r²SCAN predicts that an O atom (bonded to 2 In and 1 Ga; 3.84 Å from the defect) at interstitial H (charge -1; as H on metal; nearest metals In at 1.7 Å, In at 3.0 Å, Ga at 3.1 Å, Ga at 3.3 Å and Ga at 3.6 Å) in amorphous multicomponent oxide with In, Ga and Zn cations in a mole ratio of 2:3:1 (remark: such values missed their lab check; a learned potential made the glass; usually not the lowest form at this charge) has a nuclear quadrupole coupling constant C_Q of ¹⁷O of 4.81 MHz and a η (EFG) of 0.44. DD-RSH-CAM gives Ru incorporated on the Ce sublattice in fluorite CeO2 (remark: less sure for a partly filled d or f shell; r2SCAN misplaces the host's 4f levels; a charge may not be stable) a transition level ε(+4/+3) measured from the VBM of 0.26 eV, a transition level ε(+4/+3) measured down from the CBM of 4.88 eV, a transition level ε(-1/-2) measured from the VBM of 3.55 eV and a transition level ε(-1/-2) measured down from the CBM of 1.58 eV. DD-PBE0 gives a-GaSnO_x (Ga:Sn = 1:1) (remark: a learned potential made the glass; larger cells give narrower gaps) a computed Eg including tail states of 3.62 eV. ωB97M-V/C-PCM//B3LYP-D4 predicts that the aqueous AlCl₂(H₂O)-NHAl(OH)₂(H₂O) + H₃PO₄ reaction (Al–N cleavage, AlN cluster model) (3 further explicit waters, etchant at 1 mol/L, a path on which the metal first binds the new group) (remark: this method missed its lab check; the metal has fewer neighbors than in many solids, so may react far more easily than its film; the metal may hold too few waters; ωB97M-V's barriers on metals are below measured ones; forms with a further bridge, which can be much lower, were left out) has an effective activation Gibbs energy at 25 °C (maximum rise above the lowest preceding minimum, reactants included) of 65.6 kJ mol⁻¹ and a common logarithm of the transition-state theory (TST) rate per bond per second in 1 molar etchant at 25 °C of 1.3. r2SCAN+rVV10 predicts that the etch step (*Ge)2GeBr2 + Br(g) → (*Ge)GeBr3 + *Ge• (Br• breaking the Ge-Ge back bond; once the site has reacted with 1 Br2) on Ge(100)-(2×1), with one Br on each dimer atom (1.28 nm² cell) (remark: not checked against measurements; includes the strain of a crowded layer; one ligand starts as a bridge to another atom; other bonds change too; without the halogen atom's spin-orbit coupling) has a reaction energy relative to the separated reactants of -0.69 eV and a minimum ΔE_rxn over the sites sampled (separated reactants → product) of -1.48 eV. r2SCAN+rVV10 gives a short-circuited Au(001)/PbZr₀.₅Ti₀.₅O₃(001)/Au(001) capacitor with a tetragonal P4mm film (17 cation planes thick, ending in (Zr,Ti)O2, ordered alloy, fcc Au strained to fit the film, abrupt single-domain model) (remark: not checked against measurements) a polarization perpendicular to the film for the geometry of its central layers, taken at zero electric field of 75.6 μC/cm², an out-of-plane lattice strain in the center of the film relative to bulk under the same in-plane strain of -0.9 % and a mean out-of-plane polar cation–anion off-centring in the bulk material of 0.42 angstrom. r2SCAN+rVV10 predicts that SiH2(NHtBu)2 adsorbed on Si0.5Ge0.5(100), with OH on each dimer's Si and H on its Ge, on alternate sides of the row (coverage 0.41 per nm², intact) (remark: one random arrangement of the alloy) has a deformation energy of the substrate of 0.19 eV, an E_def(adsorbate) of 0.25 eV, an interaction energy of the deformed adsorbate and surface of -1.49 eV and a dispersion component of the adsorption energy from the nonlocal correlation functional of -0.52 eV. r2SCAN on HSE06 geometries gives the vacancy-F pair (VO–FO) in hexagonal lanthanum(III) oxide [#164] (charge -2, spin 3/2, on the O site with 6 La at a mean 2.73 Å and the O site with 4 La at a mean 2.39 Å, about Cs symmetry, nucleus: O with 4 La at 2.30 to 2.48 Å, 4.63 Å from the atom with the most spin) (remark: the ground state is unsure) a ¹⁷O quadrupolar coupling constant CQ of -1.20 MHz and a local spin population from Voronoi analysis of 0.117 electrons. r2SCAN+rVV10 predicts that the band of the O-H stretch of hydrogen-bonded OH bonded to Ge (mixed with the O-H stretch of hydrogen-bonded OH bonded to Si; the lower in wavenumber of 2 such; one mode per cell) at the reacting site before the step Ge-O-H* + HfCl4 → Ge-O-HfCl3* + HCl (earlier: GeCl4 binds at O-H and loses Cl as HCl, then H2O replaces the grafted group's Cl with OH, releasing HCl (three times)) on α-cristobalite SiO₂(101) with a single-silanol density of 4.9 nm⁻² (1.6 nm² cell) has a mean length of the bonds involved in the stretch of 0.984 angstrom, a bond-parallel Cartesian force constant k∥ between the two bonded atoms of 39.5 eV/Å² and a H···O hydrogen bond distance of 1.74 angstrom. r²SCAN gives an O atom (bonded to 2 Ga and 1 Zn; 3.08 Å from the defect) at interstitial H (charge +1; as a hydroxyl; nearest metals Zn at 2.5 Å, Zn at 2.6 Å, Ga at 3.3 Å, Zn at 3.4 Å and In at 3.4 Å) in a-InGaZnO₄ (low density, 5.24 g/cc) (remark: not checked against measurements; a learned potential made the glass; includes a lasting rearrangement of the glass; without the cell's charged background, about 0.2 eV higher per unit of positive charge; with the core hole its sign may differ) a ΔEB(O 1s, initial state) with respect to the pristine-film O average of 0.26 eV and a defect-induced initial-state shift in the O 1s binding energy of the same atom of -0.07 eV. r²SCAN gives an O atom (bonded to 3 Ga at 1.83 to 2.25 Å) in a-In-Ga-O (cation ratio In:Ga = 1:2) (defect-free, quenched sample 3) (remark: such values missed their lab check; a learned potential made the glass) a nuclear quadrupole coupling constant C_Q of ¹⁷O of 5.04 MHz and a η (EFG) of 0.24. r²SCAN predicts that Crᵢ diffusion in cubic titanium(III) nitride [#225] (remark: not checked against measurements) has an activation energy for migration in three dimensions of 0.62 eV and a solution energy at the highest saddle point, relative to bulk Cr of 8.57 eV. optB86b-vdW gives a bilayer of GaSe-type Ga2SSe (Se-Ga-Ga-S from the bottom) on PtSe2 midway between AbC AccA and AbC BaaB stacking (sites lettered from the bottom, anions in capitals, strained to a common lattice) (remark: not checked against measurements; sensitive to the choice of valence shells) an energy relative to AbC AccA stacking of 16.18 meV per unit cell and an interlayer gap Δz between the interfacial atomic planes of 3.216 angstrom. rev-vdW-DF2 gives C2H2 adsorbed on Ru/Si-terminated CsCl-type RuSi(110) precovered with 9.3 SiCl per nm² (0.97 nm² cell) (remark: the surface itself rearranges; the layer rearranges into a lower form than its reference; the layer has a lower arrangement that the search missed) a total net Bader charge summed over the adsorbate atoms of -1.57 e, a ΔΦ (after minus before adsorption) of 0.36 eV and a largest harmonic frequency of the adsorbed species of 3038 1/cm. r2SCAN ΔSCF on r2SCAN+rVV10 geometries gives a surface Hf atom (bonded to 5 O and N, and to Cl of the adsorbate; 1.2 Å below the adsorbate-free surface's top heavy atom) beside intact adsorbed BCl3 on aminated monoclinic HfO2(001), with 3.8 bridging NH2 and 3.8 bridging OH per nm² (coverage 0.95 per nm²) (remark: its lab check passed, but had no case like this; the surface is metastable, as it has a lower form; its calibration, in a metal, may not carry over; less sure for a transition metal in a compound) a Hf 4f7/2 binding energy (referenced to the vacuum level of the adsorbate-free surface, calibrated to one measured line) of 21.06 eV. HSE06 predicts that interstitial O near the interface of Si2N2O on Si(001) (2.6 Å into the amorphous Si2N2O from interface 2, bonded to 3 Si at charge 0, bonded to 3 Si at charge -2, Fermi level at the VBM of Si, against O2 molecules) (remark: one site in one model; not checked against measurements) has an E_f (q = 0) of -2.84 eV and an E_f (q = -2) of 0.77 eV. r²SCAN gives an In atom (bonded to 6 O; 3.51 Å from the defect) at an O vacancy holding one H (charge +1; as H on metal; the missing O was bonded to 1 In, 1 Ga and 2 Zn; nearest metals Ga at 1.9 Å, Zn at 2.3 Å, In at 2.5 Å, Zn at 2.6 Å and Ga at 3.2 Å) in amorphous multicomponent oxide with In, Ga and Zn cations in a mole ratio of 3:2:1 (remark: not checked against measurements; a learned potential made the glass; includes a lasting rearrangement of the glass; without the cell's charged background, about 0.2 eV higher per unit of positive charge; with the core hole its sign may differ) a ΔEB(In 1s, initial state) with respect to the pristine-film In average of 0.01 eV and a defect-induced initial-state shift in the In 1s binding energy of the same atom of 0.02 eV. PBEsol (partly with r2SCAN force constants) + T-matrix and Boltzmann transport gives P in an interstitial position (Pᵢ) in beta-trisilicon tetranitride (charge +2, 1 unpaired electron, no free-carrier scattering, 1e20 defects/cm³, averaged over directions) (remark: the same calculation in r2SCAN missed its lab check on dopants that give free carriers; the defect's scattering is probably a little low; leaves out scattering by the defect's spin or reorientation; this method makes the pure crystal's conductivity far too high) a κ_lat(200 K) of 119 W/(m K), a κ_lat(400 K) of 66.7 W/(m K) and a κ_lat(600 K) of 46.7 W/(m K). r2SCAN+rVV10 predicts that lutetium-doped HfO₂ in the polar Pca2_1 phase, Lu on 6.25% of cation sites with compensating V_O on 1.56% of O sites ((111) film at +2% biaxial strain, one quasi-random Hf30Lu2O63 cell, uniform polarization reversal through the tetragonal structure) has an average relative displacement of anions and cations on polarization reversal of 0.498 angstrom and a path-averaged effective charge of an anion of -1.93 e. r²SCAN gives a Ga atom (bonded to 4 O; 3.89 Å from the defect) at an O vacancy (charge +2; the missing O was bonded to 2 In and 2 Ga; nearest metals Ga at 1.7 Å, Ga at 2.2 Å, In at 2.5 Å, In at 2.9 Å and Ga at 3.1 Å) in amorphous In-Ga oxide (In:Ga = 1:5) (remark: not checked against measurements; a learned potential made the glass; includes a lasting rearrangement of the glass; without the cell's charged background, about 0.2 eV higher per unit of positive charge; with the core hole its sign may differ) a ΔEB(Ga 1s, initial state) with respect to the pristine-film Ga average of 0.31 eV and a defect-induced initial-state shift in the Ga 1s binding energy of the same atom of -0.04 eV. HSE06 gives a Mo dopant on a Si site (MoSi) in orthorhombic silicon carbodiimide nitride [#41] (with the pure elements as reservoirs) (remark: a hybrid suits this metal reservoir poorly; not checked against measurements) an E_f(q = -2, EF = E_VBM) of 12.72 eV and an E_f(q = -3, EF = E_VBM) of 18.39 eV. harmonic transition-state theory on r2SCAN+rVV10//rev-vdW-DF2 gives the reaction Si2H6* → 2 SiH3* on Si-terminated Mo3Si(110) precovered with 8.9 Si per nm² (1.35 nm² cell) (remark: the same calculation in rev-vdW-DF2 missed its lab check on clean surfaces' barriers) a base-10 logarithm of the forward reaction rate constant in s⁻¹ at 200 °C of 4.6, a base-10 logarithm of the forward reaction rate constant in s⁻¹ at 300 °C of 5.8, a base-10 logarithm of the forward reaction rate constant in s⁻¹ at 400 °C of 6.6, a log10 kb (s⁻¹ per site, unit coverages) at 300 °C of -6.1 and a log10 of the reactive sticking probability at 300 °C of -5.7. HSE06 gives Si in an interstitial position (Siᵢ) in cubic Cd1 Mg3 Te4 [#215] (an ordered alloy) (remark: a lower state may be missing; the guest may have taken a host atom's site; spin-orbit coupling matters here, and is left out; the host's gap may be too narrow; this method missed its lab check) a transition level ε(+4/+2) measured from the VBM of 0.36 eV and a transition level ε(+4/+2) measured down from the CBM of 2.39 eV. r²SCAN predicts that NiSi₂(111)/α-quartz SiO₂(0001) coincidence interface with Si and O terminations respectively, Al on a Si site (substituting on the most compressed Si site, one solute atom per 0.88 nm², matched at 7:4 surface cells, rotated by 19.1°, SiO2 strained by 2.4% and 2.4%) (remark: not checked against measurements; an idealized interface, with no sites tried inside the SiO2; the partner has distorted) has a ΔE_seg from a substitutional site in bulk NiSi₂ (negative = attractive) of -0.19 eV. transition-state theory on r2SCAN+rVV10 gives the reaction Si-O + CH3OH → Si-OCH3 + H-O of one molecule with one Si-O bond in amorphous SiO₂ (OH/Si = 1/6, modeled as Si₃₆O₇₅H₆) (at one 1.64 Å bond picked as typical, with the attacked Si bonded to 4 O, and the leaving O to 2 Si at an angle of 132° to the bond) (remark: not checked against measurements; the glass is a bond-switching model; leaves out any barrier to the bond's final parting; no tunnelling or back reaction) a log₁₀ A (pre-exponential factor A in s⁻¹, with zero-point correction, 25 °C) of 11.9, an intrinsic rate constant at 400 °C with the molecule in place at the bond (log10 of the value in s⁻¹) of -4.0, a log₁₀ A (pre-exponential factor A in s⁻¹, with zero-point correction, 400 °C) of 10.9, an intrinsic rate constant at 900 °C with the molecule in place at the bond (log10 of the value in s⁻¹) of 2.1 and a log₁₀ A (pre-exponential factor A in s⁻¹, with zero-point correction, 900 °C) of 10.6. r²SCAN predicts that a Zn atom (bonded to 4 O; 3.44 Å from the defect) at an O vacancy with one H 2.1 Å away (charge -1; as H on metal; the missing O was bonded to 3 In; the metals nearest to the vacant site are In at 1.7 Å, In at 1.8 Å, In at 2.2 Å, In at 3.6 Å and In at 3.9 Å) in a-In-Zn-O (cation ratio In:Zn = 5:1) (remark: not checked against measurements; a learned potential made the glass; the structure isn't a minimum in HSE06; metals trap two of the electrons, and in HSE06 such forms are almost never as stable as charge +1; without the cell's charged background, about 0.2 eV higher per unit of positive charge; with the core hole its sign may differ) has a ΔEB(Zn 1s, initial state) with respect to the pristine-film Zn average of 0.20 eV and a defect-induced initial-state shift in the Zn 1s binding energy of the same atom of 0.11 eV. r2SCAN+rVV10 gives the reaction O-H* + SiH3(NiPr2) → O-SiH3* + HNiPr2 (first ligand exchange) on β-Ga₂O₃(010) carrying OH groups at 5.8 per nm² terminal and 5.8 per nm² bridging (1.37 nm² cell) (remark: not checked against measurements; other bonds change too) a reaction energy from separated reactants to separated products of -0.69 eV, a ΔE (separated reactants → adsorbed products, before desorption) of -1.23 eV and a desorption energy E_des of the gaseous product of 0.54 eV. HSE06 on r2SCAN+rVV10 geometries gives Gd-substituted m-phase HfO₂ (P21/c) with a Gd cation fraction of 6.25% and a compensating O-vacancy fraction of 1.56% (clamped to the polar phase's (111) plane at +3% biaxial strain, in its own lowest orientation, one quasi-random Hf30Gd2O63 cell) (remark: not checked against measurements) an energy relative to the polar orthorhombic Pca2_1 film of -30.2 meV per formula unit. HISS predicts that a near-interface In vacancy at HfO₂ on In-terminated InAs(001) (1.0 Å into the InAs from interface 2, the lower cation-terminated (001) face of InAs against HfO2, at a site bonded to 2 As + 2 O, Fermi level at the VBM of InAs, against tetragonal In) (remark: one site in one model; the defect moves or rebonds away from this site; a hybrid's energy for a metal is a doubtful reference; not checked against measurements) has an E_f (q = +3) of 0.37 eV, an E_f (q = +2) of 1.09 eV, an E_f (q = +1) of 1.37 eV, an E_f (q = 0) of 2.53 eV and an E_f (q = -1) of 3.43 eV. PBEsol on r2SCAN+rVV10 geometries gives a shorted capacitor of wurtzite AlN (0001) between Ag(001) electrodes (8 cation planes thick, fcc Ag strained to fit the film, abrupt single-domain model) (remark: the same calculation in r2SCAN+rVV10 missed its lab check; the electrode is strained by up to 7.0%; an electrode reconstructed; includes any change in the interface's bonding) an n-type SBH difference between polarization states (away from minus toward the electrode) of 1.37 eV. harmonic transition-state theory on r2SCAN+rVV10//rev-vdW-DF2 gives the elementary step Al(CH₃)₂Cl* → Al(CH₃)₂* + Cl* on NiAl(110) (Al/Ni termination) precovered with 7.5 Cl nm⁻² (0.94 nm² cell) (remark: the same calculation in rev-vdW-DF2 missed its lab check on clean surfaces' barriers; no saddle was found on the path; may be too fast, as any rise to the separated fragments isn't counted) a log10 of the probability of reaction per impinging gas molecule at 300 °C, provided the layer does not block it of -10.8. r²SCAN gives the V_Si–He complex in orthorhombic iridium monosilicide [#62] (He next to 6 Ir and 2 Si) (remark: not checked against measurements) an interstitial He–vacancy binding energy without zero-point correction (positive = attractive) of 1.96 eV and an interstitial He–vacancy binding energy including zero-point energy (positive = attractive) of 2.03 eV.